rev-vdW-DF2//r2SCAN+rVV10 predicts that MeOH adsorbed on amorphous InGaZnO4 with 6.9 OH per nm² (coverage 0.86 per nm², reacted: split into CH3O (on Ga) and H (on O), 1 O-H bond opened) (remark: not checked against measurements; one small patch, and a learned potential made the glass; the surface is metastable, as it has a lower form; other products may be lower) has a reactive adsorption energy from the gas (negative if exothermic) of -1.11 eV.
PBEsol + Landauer transport predicts that Cu substituting for Ru at the Σ3 (112)[1-10] symmetric tilt grain boundary in CsCl-type RuAl (2.29 solute atoms/nm²) (remark: the same calculation in r2SCAN missed its lab check on pure metals' clean boundaries; may not be converged) has a ΔγGB (specific resistance change from the clean GB) of 0.311 fΩ m², a resistance–area product (RA) of 0.933 fΩ m², an average probability of electron reflection of 56.0 % and a Landauer conductance divided by cross-sectional area of 0.6010 ×10¹⁵ S/m².
RPBE on rescaled PBEsol geometries gives silicon as a solute on the (0001) face of Ru (ruthenium) (P6_3/mmc, #194) ((01-19) vicinal, no reconstruction, terraces averaging 10.5 Å in width separated by alternating A- and B-type steps, for the close-packed A-step with a square microfacet, coverage of one Si per 8.1 Å of step, with respect to Si replacing a first-layer Ru atom in the middle of the terrace) (remark: not checked against measurements) a site energy for substitution of a step-edge Ru atom of -0.35 eV, a site energy E_site of an impurity substituting for an outermost-layer Ru atom at the bottom of the step of 0.41 eV, a site energy as a step-attached adatom (extra Ru atom referenced to the bulk) of -0.30 eV and a terrace adatom site energy E_site (bulk reference for the extra host Ru atom) of 0.75 eV.
LAK on r2SCAN geometries predicts that an In atom (bonded to 6 O; 2.23 Å from the defect) at an O vacancy (charge +2; the missing O was bonded to 3 In and 1 Ga; nearest metals In at 2.2 Å, In at 2.3 Å, In at 2.4 Å, Ga at 2.4 Å and In at 3.1 Å) in amorphous 4:1:1 indium-gallium-zinc oxide (remark: such values missed their lab check, which had only other elements; a learned potential made the glass) has a ¹¹⁵In C_Q of -222 MHz.
r2SCAN on HSE06 geometries predicts that N_i in c-boron nitride (charge 0, spin 1/2, about D2 symmetry, nucleus: N with 4 B at 1.53 to 1.58 Å, 2.24 Å from the atom with the most spin, mean of 4 alike) has an e²Qq/h (¹⁴N) of -0.61 MHz and a site spin magnetisation (Voronoi-cell integration) of 0.038 electrons.
DFT-PBEsol predicts that the band of the Mo-O stretch of O bonded to Mo (one mode per cell) at the reacting site after the step O-H* + MoOCl4 → O-MoOCl3* + HCl on hydroxylated (101) face of α-cristobalite SiO2 with 4.9 OH nm⁻² present as single silanols (computational cell 1.6 nm² in area) (remark: not checked against measurements; the product may have lower forms; rough, from few k-points) has an IR band intensity per simulation cell (sum over both field directions parallel to the surface) of 79 km/mol.
DFT (r2SCAN) gives Ti5Si3 (pentatitanium trisilicide) (P6_3/mcm, #193) (remark: not checked against measurements; uses lower magnetic states in which it wasn't relaxed) a Schottky defect formation energy per formula unit, non-interacting defects of 19.79 eV, a formation energy of a well-separated antisite pair of 5.17 eV, a Ti Frenkel pair formation energy for well-separated defects of 5.62 eV and a Si Frenkel pair formation energy for well-separated defects of 3.75 eV.
r2SCAN+rVV10 on rev-vdW-DF2 geometries gives an ordered monolayer of the phosphonic acid C6H2F5O3P (R-PO(OH)2 → RPO3H* + ½ H2, R = pentafluorophenyl) on pristine Cu(111) (1-molecule cell, 3.04 molecules/nm²) (remark: not checked against measurements) a grafting energy per molecule from the vapour onto the ungrafted surface (favourable when negative) of -1.95 eV and a substrate work function before coating of 4.94 eV.
RPBE-D3//r2SCAN+rVV10 gives SiH2 adsorbed on silicon (100)-(2×1) with one OH and one H on every dimer, the OH groups lined up on the same side of the row (coverage 0.85 per nm², reacted: SiOH3 (with OH from the surface, on Si)) (remark: not checked against measurements; other products may be lower) a reactive adsorption energy from the gas (negative if exothermic) of -2.95 eV.
hybrid DFT (HSE06) gives interstitial C in zinc-blende BP (F-43m) (charge +1, 1 unpaired electron) (remark: from a small supercell, whose images affect the defect strongly) an on-site IFC of C (softest axis) of 5.7 eV/Å², a middle eigenvalue of the on-site force-constant matrix of C of 36.0 eV/Å² and an on-site force constant of C along the stiffest direction of 45.2 eV/Å².
r2SCAN on r2SCAN+rVV10 geometries gives a C atom (bonded to 2 H and 2 C) of intact adsorbed (2,4-dimethylpentadienyl)(ethylcyclopentadienyl)ruthenium on hydroxylated (-111) surface of monoclinic HfO2 with 2.3 terminal and 2.3 bridging OH groups per nm² (adsorbed at a surface density of 0.76 × 10¹⁴ per cm²) a Bader atomic charge q(C) in the electronic ground state of 0.03 e, a Bader charge on C in the core-hole state, including the charge of the hole of -1.07 e and a number of electrons gained by the adsorbate on core-hole formation from Bader analysis, which overestimates the charge transfer of 0.08.
PBE0-D3(BJ)//ωB97X-D3(BJ) gives cleavage of the CH2FCF2–H bond in gas-phase CH2FCHF2 (parent molecule: 1,1,2-trifluoroethane) (remark: not checked against measurements) a bond cleavage energy at 0 K of 4.09 eV.
hybrid DFT (HSE06) predicts that a regular Si-O bond near the interface of amorphous SiO2 on amorphous InGaZnO4 (model 2) (0.8 Å into the amorphous SiO2 from interface 2, total charge 0, reaction: Si-O + H2 → Si-H + H-O) (remark: one path at one site in one model; an end point may not be fully relaxed; the path dips below its start; not checked against measurements) has a ΔE = E_final − E_initial of 1.34 eV.
r2SCAN on r2SCAN+rVV10 geometries predicts that the reaction Al-N + H2 → Al-H + H-N of one molecule with one Al-N bond in non-crystalline AlN (one Al–N bond (2.04 Å, chosen for a low saddle-point energy), Al under attack 4-fold coordinated by N, leaving N 4-fold by Al at 87°, 114° and 116° to the bond) (remark: not checked against measurements; a learned potential made the glass; the search is unsure in glasses with a metal) has an encounter complex energy relative to the infinitely separated molecule and glass of 0.54 eV.
HSE06 (partly with r2SCAN force constants) + T-matrix and Boltzmann transport predicts that Cr on Be's site in wurtzite BeO (P63mc) (charge -1, 5 unpaired electrons, no free-carrier scattering, 1e20 defects/cm³, averaged over directions) (remark: the same calculation in r2SCAN missed its lab check on dopants that give free carriers; the defect's scattering is probably a little low; leaves out scattering by the defect's spin or reorientation) has a lattice thermal conductivity κL at 200 K of 205 W/(m·K), a lattice thermal conductivity κL at 400 K of 131 W/(m·K) and a lattice thermal conductivity κL at 600 K of 96.1 W/(m·K).
harmonic free energies on rev-vdW-DF2 gives the NO adlayer on the Ni/Si-terminated NiSi(010) surface (b < a < c) (slab area 1.16 × 10⁻¹⁴ cm² per cell) (remark: not checked against measurements; rough, and ignores reactions; a lower bound, as no denser layer was counted) an equilibrium surface coverage at 200 °C under 10 Pa of NO of 8.7 per nm².
HISS + transition-state theory with r2SCAN prefactors predicts that one H atom captured by and sitting in an O vacancy of amorphous In2O3 (average over sites) (remark: a learned potential made the glass; not checked against measurements; in r2SCAN it would probably ionise first at most sites) has a log10(k/s⁻¹) of the lowest-barrier metal-to-metal H hop at 100 °C, q = +1 of -12.3, a log10(k/s⁻¹) of the lowest-barrier metal-to-metal H hop at 250 °C, q = +1 of -5.0 and a log10(k/s⁻¹) of the lowest-barrier metal-to-metal H hop at 400 °C, q = +1 of -0.9.
transition-state theory on r2SCAN+rVV10 predicts that the reaction C5H13O2Si* + H* → C3H8 + C2H6O2Si* at a full inhibitor layer of trimethoxy(propyl)silane (bound by Si(nPr)(OMe)3 + H* → SiC5H13O2* + CH4O; 1.8 per nm²) on O-terminated TiN(111) with 1 ML O on the sites of the next N layer and H on 1/3 of the O atoms (1.62 nm² of surface per supercell) (remark: this method missed its lab check on layers' densities and losses; a higher saddle may lie on the way) has a log10 of the net rate per site in s⁻¹ at 150 °C, ignoring competing reactions of -8.3, a log10 of the net rate per site in s⁻¹ at 250 °C, ignoring competing reactions of -4.1, a log10 of the net rate per site in s⁻¹ at 350 °C, ignoring competing reactions of -1.3 and a log10 of the net rate per site in s⁻¹ at 450 °C, ignoring competing reactions of 0.7.
PBE0-D3(BJ)//ωB97X-D3(BJ) predicts that the gas-phase ion-pair formation e⁻ + CaMe2 → CaMe⁺ + CH3⁻ + e⁻ (remark: not checked against measurements) has a thermodynamic threshold energy at 0 K of 7.57 eV.
r2SCAN-D4//ωB97X-D3(BJ) gives the gas-phase dissociation MoO2F → MoOF + O (remark: not checked against measurements) a bond cleavage energy at 0 K of 6.49 eV.
rev-vdW-DF2 gives AlCl3F(a) → AlCl3(a) + F(a) on RhAl(110)-Al/Rh (remark: this method puts whole depositions too far uphill) a reaction energy at infinite separation of the adsorbed species of 0.49 eV.
r2SCAN on r2SCAN+rVV10 geometries gives a C atom (in CH3Al; bonded to 3 H and Al) of the adsorbed product of the step AlMe2* → AlMe* + Me* (earlier: AlMe3 monomer dissociates at its bond to Me) on pristine Mo(110) (adsorbed at a surface density of 0.89 × 10¹⁴ per cm²) (remark: the product may have lower forms) a Bader atomic charge q(C) in the electronic ground state of -0.76 e.
ωB97X-D3(BJ) gives gaseous SeH(SiH3)⁺ (doublet, cation of: hydrido(silyl)selenium) a ZPE correction of 0.885 eV, a lowest harmonic vibrational frequency of 142 1/cm and an ω_max (harmonic) of 2448 1/cm.
r2SCAN+rVV10 gives a P4mm BaTiO3(001) slab between two SrO-terminated SrRuO3(001) electrodes held at the same potential (17-cation-layer film, TiO2 termination, biaxial epitaxial strain of -0.6%, SrRuO3 (cubic perovskite) strained to the film lattice, abrupt monodomain model, polarization pointing from the first layer to the last) (remark: not checked against measurements) an out-of-plane polar cation–anion displacement in cation layer 13 of 0.11 Å, an out-of-plane polar cation–anion displacement in cation layer 14 of 0.09 Å, an out-of-plane polar cation–anion displacement in cation layer 15 of 0.10 Å, an out-of-plane polar cation–anion displacement in cation layer 16 of 0.09 Å and an out-of-plane polar cation–anion displacement in cation layer 17 of 0.07 Å.
transition-state theory on optB88-vdW//r2SCAN+rVV10 (no better than guessing on published processes) gives the initial uptake of tricarbonyl(trimethylenemethane)ruthenium after the inhibitor 1-hexyne (100 Pa; a full layer wherever it stays) on clean ruthenium (0001) versus OH-terminated amorphous SiO2 (4.1 OH/nm²) (precursor gas at 10 Pa) (remark: r2SCAN+rVV10 missed its lab check on sticking probabilities; first steps on ideal surfaces, not a film's selectivity; one patch of a glass that a learned potential made; the reference surface relaxed to a lower form; the slab has a lower form; this approach missed its lab check on selectivity; uptake on Ru(0001) may be too low) a log10(R_Ru(0001)/R_SiO2) for uptake at 150 °C of -88.0.
r2SCAN+rVV10 predicts that o-ZrO2 (Pca21) with 6.25 cation % La filled layer by layer into adjacent cation planes stacked along [001] and compensating vacancies at 1.56% of the O positions (Zr30La2O63 periodic cell, no epitaxial constraint, relaxed lattice) has an ECN(La) of 6.4, a mean bond distance of La to its bonded neighbours of 2.389 Å, an ECN(Zr) of 6.6, a mean bond distance of Zr to its bonded neighbours of 2.145 Å, an ECN(O) of 3.3 and a mean bond distance of O to its bonded neighbours of 2.150 Å.
LC-ωPBE-D3(BJ)/SMD//B3LYP-D4 predicts that the aqueous cleavage of the Si-F bond of Si(OH)3-F by water (helped by NH4⁺) (associative alternative to the lowest reaction path identified, at 1 M etchant with 3 more explicit waters) (remark: this method missed its lab check) has a Gibbs energy of activation at 25 °C taken as the largest increase from the reactants or any preceding minimum of 83.8 kJ mol⁻¹.
PBE0-D3(BJ)//ωB97X-D3(BJ) gives gaseous SiH2FBr (name: bromofluorosilane) (remark: not checked against measurements) an adiabatic electron affinity (AEA) of 0.23 eV and a vertical detachment energy of the anion of 2.45 eV.
hybrid DFT (HSE06) gives a-In-Ga-Zn-O (In:Ga:Zn = 5:1:3) containing an H_i defect (simulation cell of 168 atoms, sample ID 5, Fermi level at the conduction band bottom, energies vs. ½H2) (remark: a learned potential made the glass; the activation energy is too high, to judge by measurements) a formation plus migration energy for long-range diffusion, from the lowest-energy site, charge state +1 of 0.02 eV.
ωB97M-V/SMD//B3LYP-D4 gives the second transition state in the aqueous cleavage of the Si-O bond of Si(OH)3-OSiH3 (a cluster model of SiO2) by water (2 further explicit waters, in pure water, associative path; at this point: Si-O breaks and 3 H transfers) a WBI of the Si–O bond to the leaving group of 0.49, an IAO charge on the central Si atom of 1.86 e and a leaving-oxygen IAO charge of -1.00 e.
r2SCAN-D4/SMD//B3LYP-D4 with no outer waters predicts that the aqueous conversion of [Co(C4H4O5)(H2O)3] (octahedral, quartet, ligand bound by 1 alcohol OH and 2 carboxyl O, protonated at coordinated alcohol O) to [Co(C4H4O5)(H2O)5] (octahedral, quartet, ligand bound by 1 carboxyl O, protonated at alcohol O) (balanced by liquid water; ligand, in any protonation state: L-malate) (remark: not checked against measurements) has a ΔG°(25 °C) of 4.6 kJ mol⁻¹.
ωB97M-V//ωB97X-D3(BJ) gives the gas-phase insertion SiH2I2 + SiCl2 → SiH2ISiCl2I (remark: this method missed its lab check on activation energies) a 298 K activation enthalpy for the singlet channel measured from the separated-reactant asymptote of 39.4 kJ mol⁻¹.